{"compound": "Zr₃Ta₃Ir₂", "space_group": "#155", "method": "DFT-HSE06", "remark": "doubtful: it includes the strain energy of another functional's geometry", "excess enthalpy over a mechanical mixture of Pm3̄n Zr₃Ir and Pm3̄n Ta₃Ir [meV/atom]": 58.84}